DFT results

With r2SCAN meta-GGA, we obtain for the (210) surface of TbPd2Sn [Fm-3m] a work function of 3.63 eV.